Computed values

| crystal | space group | system | method | remark | result |
|---|---|---|---|---|---|
| Ga2Al2PAs3 | Pmm2 | - | GGA-PBEsol | - | min. optical phonon freq. at Γ (imag. as negative) 73.69 1/cm; mean κ_lat (T = 300 K) 26.80 W/m·K; κ_l,avg (300 K, no isotope scattering) 27.18 W/m·K |
| CdB2SiO6 | R-3 | - | LDA+U | - | average electronic part of the relative permittivity 3.546; long-wavelength refractive index n_∞ averaged over polarisation directions 1.883; double refraction (n_e − n_o) -0.094 |
| Ba2GeSe4 | Ama2 | -1.6% biaxial strain in the (001) plane | HSE | - | calculated minimum direct band gap 2.834 eV |
| WRu3 | P63/mmc | - | HISS+SOC | - | D(E) averaged from about 0.2 eV below to about 0.2 eV above E_F 0.879 states/eV per atom |
| CsLiGeF6 | P312 | +3% biaxial strain in the (0001) plane | GGA-PBEsol | without LO-TO splitting | highest optical phonon frequency at Γ 578 1/cm |
| CaSnN2 | I-42d | - | HSE | - | conduction-band effective mass 0.26 m_0 |
| MnPt5 | Cmmm | -1% biaxial strain in the (010) plane | PBEsol+DMFT | - | calculated electronic band gap 0.0 eV |
| C49 TiSi2 | Cmcm | - | rev-vdW-DF2 | - | D(E) averaged from about 0.2 eV below to about 0.2 eV above E_F 0.268 states/eV per atom |
| NaRa2O6Cl | Fm-3m | - | GGA-PBEsol | - | volume 14 Å3/atom |
| Ge3Pb3C2 | Pmm2 | - | PET-OMat-S (machine-learned potential) | without LO-TO splitting | highest optical phonon frequency at Γ 650 1/cm |
| CsLiNiF6 | P312 | - | HSE | - | volume 17 Å3/atom |
| ZrTiAg | P4/mmm | - | HSE | - | bulk modulus B_0 111 GPa |
| CaCu2Zn2 | I4/mmm | - | HSE | - | min. optical phonon freq. at Γ (imag. as negative) 90.94 1/cm |
| TaPd | P4/nmm | - | SCAN | - | D(E) averaged from about 0.2 eV below to about 0.2 eV above E_F 0.492 states/eV per atom; avg. Fermi velocity v_F 4.985 10⁵ m/s |
| CuSn3O4 | Pmm2 | - | HSE | - | calculated electronic band gap 0.0 eV |
| LiInO2 | R-3m | - | GGA-PBEsol | - | min. optical phonon freq. at Γ (imag. as negative) 116.7 1/cm; average electronic part of the relative permittivity 4.153; long-wavelength refractive index n_∞ averaged over polarisation directions 2.038; double refraction (n_e − n_o) -0.181 |
| Sr2AuBiO6 | C2/m | -0.8% biaxial strain in the (010) plane | r²SCAN | - | lattice parameter along the a axis 11.27 angstrom; length of lattice vector b 5.630 angstrom; lattice parameter c 5.113 angstrom; calculated density 7.493 g cm⁻³; mean distance to the closest neighbouring atom 2.090 angstrom; minimum distance from Bi to its nearest neighbors 2.036 angstrom |
| Mg2NiN2 | Fmmm | - | LDA | - | magnetic moment per atom 0.0 Bohr magnetons per atom |
| TiTaNbIr | F-43m | -1.5% biaxial strain in the (001) plane | PBEsol+DMFT | - | calculated electronic band gap 0.0 eV |
| Rb2AcYTe3S | Pm | - | PET-MAD-S 1.6 (machine-learned potential) | - | VRH shear modulus G 18.18 GPa; Young's modulus (Voigt–Reuss–Hill average) 44.82 GPa; Γ-point frequency of the computational cell's topmost phonon branch 200.4 1/cm; enthalpy of mixing ΔH_mix from the P2/m end members Rb2AcYTe4 and Rb2AcYS4 36.46 meV/atom; ν_H 0.232; longitudinal wave speed c_L in a polycrystal 3.242 km/s |
| Rb2TeO3 | P321 | on the lattice of Cs2TeO3 | r²SCAN | - | min. optical phonon freq. at Γ (imag. as negative) 25.74 1/cm; average electronic part of the relative permittivity 2.478; long-wavelength refractive index n_∞ averaged over polarisation directions 1.574; double refraction (n_e − n_o) -0.035 |
| LuCo2Ge2 | I4/mmm | -3% uniaxial strain along [001] | r²SCAN | - | min. optical phonon freq. at Γ (imag. as negative) 109.2 1/cm |
| VNi2Ag | P4/mmm | - | GGA-PBEsol | doubtful | avg. Fermi velocity v_F 2.985 10⁵ m/s |
| stannite Ag2ZnSnS4 | - | - | BEEF-vdW | - | min. optical phonon freq. at Γ (imag. as negative) 42.04 1/cm |
| Al3B2Sb5 | R3m | - | r²SCAN | without LO-TO splitting | highest optical phonon frequency at Γ 544 1/cm |
| FrAuSe | Cmcm | - | r2SCAN+D3(BJ)-ATM | without LO-TO splitting | highest optical phonon frequency at Γ 242 1/cm |
| ZrNb2CN2 | Imm2 | - | r²SCAN | - | lattice parameter along the a axis 3.179 angstrom; length of lattice vector b 4.452 angstrom; lattice parameter c 9.682 angstrom; calculated density 7.684 g cm⁻³; mean distance to the closest neighbouring atom 2.210 angstrom |
| HfTi2Ru | P4/mmm | - | HISS | - | calculated electronic band gap 0.0 eV |
| Nb2Ni | I4/mcm | - | LDA | doubtful: it includes the strain energy of another functional's geometry | E_form -0.2 eV atom⁻¹ |
| HfZrSe2Te2 | P2/m | - | rVV10 | - | D(E) averaged from about 0.2 eV below to about 0.2 eV above E_F 0.181 states/eV per atom; VRH shear modulus G 19.57 GPa; Young's modulus (Voigt–Reuss–Hill average) 48.57 GPa; ν_H 0.241 |
| NiSn | P63/mmc | at the lattice parameters of PtSn | r²SCAN | - | magnetic moment per atom 0.0 Bohr magnetons per atom |
| rhombohedral BN | - | - | LDA | - | min. optical phonon freq. at Γ (imag. as negative) 724.0 1/cm |